CCSD(T)//ωB97X-D3(BJ) predicts that the gas-phase dissociative electron attachment e⁻ + AlMe3(SMe2) → AlMe2(SMe2) + CH3⁻ (remark: not checked against measurements) has a thermochemical threshold Eth(0 K) of 3.54 eV.
scalar-relativistic r²SCAN gives an isolated system of one neutral cobalt atom and one neutral rubidium atom (lowest-energy electronic solution found) a HOMO energy at 0.25 Å of -3.37 eV, a HOMO energy at 0.3 Å of -3.35 eV, a HOMO energy at 0.35 Å of -5.00 eV, a HOMO energy at 0.4 Å of -4.89 eV, a HOMO energy at 0.45 Å of -4.28 eV and a HOMO energy at 0.5 Å of -3.18 eV.
r²SCAN+rVV10 on r²SCAN geometries predicts that cleavage through a sheet of interstitial H in the (100) plane of Mo (space group Im-3m) (20.14 H per nm² or 2 per primitive cell of the plane, neutral cell, cut between atomic planes 1.58 Å apart) (remark: may depend on the slab's thickness; r2SCAN probably overstates the clean faces' magnetism) has a segregation energy per H atom from the bulk to the relaxed fracture surface (negative for an embrittler) of -0.98 eV and a relaxed (W_sep − W_sep,pure)/W_sep,pure of -41.4 %.
HSE06-D3(BJ)//r²SCAN+rVV10 gives the reaction HfI3* + F* + SiI4(g) → HfI4* + SiFI3(g) at a top Hf atom (originally bonded to 5 F and 1 O) on F-covered amorphous HfO₂ (6.7 F atoms/nm²) (1.19 nm² supercell) (remark: not checked against measurements; a state may be metastable; one patch of a glass that a learned potential made; the surface is metastable, as it has a lower form) a reaction energy for uptake of the ligand of -0.45 eV.
DD-PBE0 predicts that interstitial hydrogen in amorphous indium zinc oxide (In:Zn = 1:5) (150-atom supercell, sample 6, EF at the CBM, referenced to ½H₂) (remark: a learned potential made the glass; not checked against measurements) has a minimum formation energy among the sites for charge +1 of -0.71 eV and an E_form at the most stable site (q = -1, hydride only for q = -1) of 0.24 eV.
HSE06 predicts that a N–vacancy defect pair (N_{As}–v_{As}) in ZB gallium arsenide (charge 0, spin 1/2, about C1 symmetry, nucleus: N with 4 Ga at 2.04 to 2.07 Å, part of the defect, 2.07 Å from the atom with the most spin) (remark: this charge is never the stable one) has a ¹⁴N isotropic hyperfine coupling constant of 36.6 MHz, an axial part b of the ¹⁴N hyperfine interaction (A∥ = a_iso + 2b) of 3.23 MHz, an e²Qq/h (¹⁴N) of -0.50 MHz, an electric field gradient asymmetry parameter of 0.29, a N↑ − N↓ in the atom's Voronoi cell of 0.079 electrons and a site-projected net spin of s character (PAW sphere) of 0.012 electrons.
r²SCAN+rVV10 predicts that rutile TiO2 with 1 Be for Ti and 2 F for O in 8 formula units (lowest arrangement found, stress-free, space group Cm, the ideal rutile cell's axes a ≤ b) (remark: not checked against measurements; undoped rutile TiO2 comes out much too soft; includes local shifts around the defects) has an average polar displacement of Ti along a of 0.039 angstrom, a mean polar off-centring of titanium along the b axis of 0.000 angstrom and an average polar shift of Ti in the c direction of 0.000 angstrom.
transition-state theory on r²SCAN+rVV10 gives the reaction O-H* + Ru(dmpd)2 → O-Ru(dmpd)* + Hdmpd (Ru(dmpd)2 = bis(2,4-dimethylpentadienyl)ruthenium) at a full inhibitor layer of bis(dimethylamino)dimethylsilane (bound by SiMe2(NMe2)2 + H* → SiC4H12N* + C2H7N; 2.1 per nm²) on amorphous SiO₂ with 4.1 OH per 100 Å² of surface (supercell area 1.45 nm², p_gas = 10 Pa) (remark: not checked against measurements; from a constrained structure, not a true saddle; one patch of a glass that a learned potential made; the slab has a lower form; with estimated vibrations) an Arrhenius activation energy of the reaction from the adsorbed state at 250 °C of 1.78 eV, a log10 of the frequency factor for reaction of the adsorbed molecule in s⁻¹ at 250 °C of 13.5, a log k (base 10, k in s⁻¹) for the surface reaction from the adsorbed state at 250 °C of -3.6, a log10 of the reverse rate constant in s⁻¹ at 250 °C of 9.5 and a log10 of the reaction probability per surface collision at 250 °C of -15.3.
r2SCAN predicts that Sn on Ga's site next to a vacancy of O in InGaZnO4 (space group P2/m) (with its cations ordered, on the O site with 2 Ga + 2 Zn neighbours at a mean 1.99 Å, net spin 1 μB at charge +2 and 0 μB at charge +1) (remark: one charge is never the lowest (negative U); the pair isn't bound at some charges; such energies were too low in their lab check) has a vertical transition energy for radiative electron capture, initial charge state +2 of 0.75 eV and a Franck-Condon photoionization energy for hole release from charge +2 of 1.04 eV.
ωB97M(2)//PBE0-D3(BJ) gives the gas-phase reaction [Al(NEtMe)3]2 → 2 Al(NEtMe)3 (remark: not checked against measurements) a heat of dissociation at 298 K of 204.4 kJ/mol.
DLPNO-CCSD(T)/CBS//B3LYP-D4 plus ωB97M-V/SMD solvation predicts that the Ge–Cl bond-breaking reaction between the F⁻ anion and Ge(OH)₃-Cl with water as solvent (associative pathway, 3 additional explicit waters, etchant concentration 1 mol/L) (remark: this method missed its lab check) has a ΔG of the reactant complex vs. separated reactants (25 °C) of 14.0 kJ/mol, a ΔG of TS1 for Ge-F bond formation at 25 °C with respect to the separate reactants of 28.7 kJ/mol, a free energy of the adduct intermediate relative to the isolated reactants at 25 °C of -7.9 kJ/mol, a G_rel(TS2) at 25 °C (Ge–Cl bond rupture, isolated reactants = 0) of -2.3 kJ/mol and a Gibbs free energy of the product complex relative to the separated reactants at 25 °C of -19.9 kJ/mol.
r2SCAN gives a Ga atom (bonded to 4 O; 3.91 Å from the defect) at an O vacancy holding one H (charge +1; as H on metal; the missing O was bonded to 3 In; nearest metals In at 2.0 Å, In at 2.0 Å, In at 2.2 Å, Ga at 3.5 Å and Zn at 3.7 Å) in non-crystalline In–Ga–Zn oxide with [In]:[Ga]:[Zn] = 3:1:2 (remark: such values missed their lab check; a learned potential made the glass) a ⁷¹Ga C_Q of -16.8 MHz and a quadrupolar asymmetry parameter ηQ of 0.09.
RPBE predicts that ordered S-for-P substitution (1 per 8 P sites) in indium phosphide (space group F-43m) (F-43m In₈P₇S cell, zero net charge, (111)[11-2] shear deformation with all other strains free to relax) has a true shear stress at a shear strain of 1.4% of 0.26 GPa, a true shear stress at a shear strain of 3.5% of 0.63 GPa, a true shear stress at a shear strain of 7% of 1.19 GPa, a true shear stress at a shear strain of 10.5% of 1.66 GPa, a true shear stress at a shear strain of 14% of 2.01 GPa and a true shear stress at a shear strain of 17.5% of 2.27 GPa.
LDA on r²SCAN+rVV10 geometries predicts that the 180° ferroelectric domain wall parallel to (100) in the polar orthorhombic (Pca2_1) phase of Hf₀.₇₅Zr₀.₂₅O₂ (with the tetragonal pattern kept and the polar layers in register, cations ordered with one Zr in each 12-atom cell) (remark: not checked against measurements; the cell's two walls differ) has a domain wall formation energy per unit area of 253.9 mJ/m² and an energy barrier for collective wall migration by one step (O remains in its cation tetrahedron) of 108.0 mJ/m².
LAK on r²SCAN geometries gives an O atom (bonded to 3 Ga; 3.72 Å from the defect) at an O vacancy (charge 0; the missing O was bonded to 3 Ga; nearest metals Ga at 1.2 Å, Ga at 1.9 Å, Ga at 2.5 Å, Ga at 3.3 Å and Ga at 3.4 Å) in amorphous Ga2O3 (remark: such values missed their lab check; a learned potential made the glass; includes a lasting rearrangement of the glass) a ¹⁷O quadrupolar coupling constant C_Q of 3.05 MHz.
HSE06 on r²SCAN geometries predicts that an O atom (neighbours Ga at 1.87 Å (which has 4 O), Zn at 1.99 Å (4 O), In at 2.09 Å (4 O), Zn at 2.28 Å (5 O); 3.78 Å from the defect) at an O vacancy holding one H (charge 0; as H on metal; the missing O was bonded to 2 In and 2 Zn; nearest metals In at 1.9 Å, Zn at 2.0 Å, Zn at 2.2 Å, In at 2.7 Å and Zn at 3.5 Å) in non-crystalline In–Ga–Zn oxide with [In]:[Ga]:[Zn] = 1:1:2 (remark: a learned potential made the glass; this form is never the stable one in HSE06) has a spin-up minus spin-down s-electron count in the atomic PAW sphere of 0.005 electrons and a spin-up minus spin-down p occupancy of the atom's PAW sphere of 0.048 electrons.
HSE06 gives an O atom (bonded to 1 Al at 1.78 Å and 1 Ga at 1.85 Å with an angle of 121°; 0.9 Å into the amorphous Al2O3 from the interface at the Ga face (0001) of GaN) in a stack of Al₂O₃ on (0001) GaN (remark: one small model of the interface; the glass has partly ordered) a ground-state IAO charge of O of -0.85 e.
rev-vdW-DF2 gives *Ru(C₂H₅)F₄ → *Ru(C₂H₄)F₄ + *H over Ru(0001) (remark: this method missed its lab check) an activation energy from the adsorbed reactant of 0.71 eV.
LC-ωPBE-D3(BJ)/SMD//B3LYP-D4 gives the aqueous oxidation of the Si-H bond of Si(OH)-H on an edge of a ten-atom cage cut from silicon and capped with H, as on a (100) face (a cluster model of silicon) by peracetic acid (3 further explicit waters, etchant at 1 mol/L, multistep oxidation) (remark: this method missed its lab check) a ΔG‡ at 25 °C (maximum rise in G from the reactants or any prior minimum) of 111.4 kJ/mol and a log10 of the pseudo-first-order Eyring rate constant per bond in s⁻¹ at 25 °C and 1 mol/L etchant of -6.7.
PBE0-D3(BJ)/SMD//B3LYP-D4 with 12 explicit outer waters predicts that the aqueous equilibrium [NbO(O2)2(H2O)2]⁻ + H2O2 ⇌ [Nb(O2)3(H2O)]⁻ + 2 H2O (ligand, in any protonation state: peroxide) (remark: not checked against measurements, and ωB97M-V/SMD's mean absolute error on binding constants is 1.8 log units) has a log K at 25 °C of 5.0.
HSE06 predicts that Cr on Ga's site in wurtzite GaN (space group P63mc) (charge 0, spin 3/2, about C1 symmetry, nucleus: Cr with 4 N at 1.95 to 1.99 Å, part of the defect and with the most spin) (remark: transition-metal guests' couplings missed their lab check; the orbital term is left out, and may be large) has a ⁵³Cr isotropic hyperfine parameter a of 21.5 MHz and a b(⁵³Cr) (hyperfine convention A∥ = a_iso + 2b) of 4.89 MHz.
LAK on r²SCAN geometries predicts that an In atom (bonded to 6 O; 3.91 Å from the defect) at an O vacancy (charge 0; the missing O was bonded to 1 In, 1 Ga and 1 Zn; nearest metals Zn at 1.5 Å, Ga at 1.7 Å, In at 2.1 Å, Ga at 2.9 Å and Zn at 3.5 Å) in non-crystalline In–Ga–Zn oxide with [In]:[Ga]:[Zn] = 2:1:1 (remark: such values missed their lab check, which had only other elements; a learned potential made the glass) has a nuclear quadrupole interaction constant C_Q(¹¹⁵In) of 97 MHz.
rev-vdW-DF2 predicts that the reaction CH₂C* + O* → CHC* + OH* on the Cu(111) surface (remark: not checked against measurements) has a reaction energy relative to isolated adsorbed species, without coadsorbate interactions of -0.23 eV.
PBE0-D3(BJ)/SMD//B3LYP-D4 with no outer waters gives the aqueous conversion of [Ti(SO4)(H2O)5]²⁺ (pentagonal bipyramidal, singlet, ligand bound by 2 sulfuryl O) to [Ti(HSO4)(OH)(H2O)4]²⁺ (octahedral, singlet, ligand bound by 1 sulfuryl O, protonated at sulfuryl O) (balanced by liquid water; ligand, in any protonation state: sulfate) (remark: not checked against measurements) a ΔG°(25 °C) of -6.8 kJ/mol.